First-principles data

crystal	symmetry	method	result
GaAlSe3	R3c	GGA-PBEsol	C33 134.6 GPa; C44 26.20 GPa; ν_H 0.319; polycrystalline longitudinal sound velocity 4.811 km s⁻¹; polycrystalline transverse sound velocity 2.479 km s⁻¹; Debye temperature from elastic constants 300.4 K
NiAs-type nickel(II) telluride	-	r²SCAN	C33 152.4 GPa; C44 24.55 GPa; ν_H 0.363; polycrystalline longitudinal sound velocity 4.193 km s⁻¹; polycrystalline transverse sound velocity 1.943 km s⁻¹; Debye temperature from elastic constants 247.4 K
Pd9GaSn2	P4/mmm	GGA-PBEsol	C33 223.8 GPa; C44 79.26 GPa; ν_H 0.360
Ag₄In	I4/m, No. 87	GGA-PBEsol	C33 121.6 GPa; C44 48.09 GPa; ν_H 0.392
V₄AuAsN₂	P-6m2, No. 187	GGA-PBEsol	C33 348.3 GPa; C44 97.67 GPa; ν_H 0.314; polycrystalline longitudinal sound velocity 6.231 km s⁻¹; polycrystalline transverse sound velocity 3.244 km s⁻¹; Debye temperature from elastic constants 476.4 K
CaTi₂In₄	I4/mmm, No. 139	r²SCAN	C33 121.8 GPa; C44 47.07 GPa; ν_H 0.255; polycrystalline longitudinal sound velocity 4.570 km s⁻¹; polycrystalline transverse sound velocity 2.620 km s⁻¹; Debye temperature from elastic constants 308.6 K
Ni₃InBi	P-6m2, No. 187	GGA-PBEsol	C33 247.4 GPa; C44 44.20 GPa; ν_H 0.346; polycrystalline longitudinal sound velocity 4.243 km s⁻¹; polycrystalline transverse sound velocity 2.060 km s⁻¹; Debye temperature from elastic constants 273.5 K
Y₆AlTe₂	P-62m, No. 189	GGA-PBEsol	C33 71.22 GPa; C44 44.44 GPa; ν_H 0.289; polycrystalline longitudinal sound velocity 4.188 km s⁻¹; polycrystalline transverse sound velocity 2.282 km s⁻¹; Debye temperature from elastic constants 252.7 K